compound & symmetry & system & theory & result & experiment \\
\hline
Sr2TiPbO6 & I4/m & - & SevenNet-l3i5 (machine-learned potential) & formation energy per atom -2.40 eV per atom & - \\
B1 INa & - & - & PBE+D3(BJ) & ε$_{s}$ 6.8 & static permittivity 7.3 \\
O$_{6}$ReW & P4/mmm & [001] axis strained uniaxially by +1% & AM05 & volume per atom 13.7 Å³ per atom & - \\
Bi$_{2}$MnTe$_{4}$ & - & two-dimensional crystal & HSE06 & net spin moment 0.71 Bohr magnetons per atom & - \\